r2SCAN with HSE06 band edges gives a Nb-for-Te substitution in monoclinic sodium ditellurite (space group C2/c) (on the 8f position with (x, y, z) = (0.06, 0.5, 0.18)) a unpaired electrons (charge +1) of 0.00, a unpaired electrons (charge 0) of 1 and a unpaired electrons (charge -1) of 0.00.